DFT results

Task: estimate the WC result for tetragonal AlMn (space group #123) (at p = 15 GPa).
Answer: theoretical E_gap 0.0 eV